DFT results

LiLaS₂ in P3̄m1
functional: WC
electron effective mass: 0.69 m_0

Mg2BeHgTe4 in P-42m
functional: PBEsol
remark: doubtful
electron effective mass: 0.12 m_0

Sr2SiGeN4 in I-4
functional: AM05
electron effective mass: 0.32 m_0

Y₂SSe₂ in Immm
functional: PBEsol
electron effective mass: 0.39 m_0

Na2AuBr in Fm-3m
functional: PBEsol+SOC
electron effective mass: 0.23 m_0

Rb2AuI in R3m
functional: PBEsol
electron effective mass: 0.36 m_0

BeNa₂I₃Br in Cm
functional: PBEsol
electron effective mass: 0.31 m_0

HfSn₂S₂Se₄ in P3m1
functional: r2SCAN
electron effective mass: 0.43 m_0

CuAuHgSiSe₄ in I4̄
functional: HISS
electron effective mass: 0.11 m_0

Hg₂Cd₃S₄Se in R3m
functional: mBEEF
electron effective mass: 0.08 m_0

lutetium stannate (Lu₂Sn₂O₇) in C2/m
functional: r2SCAN+D3(BJ)-ATM
electron effective mass: 0.40 m_0

BaInSb in P3m1
functional: PBEsol
electron effective mass: 0.28 m_0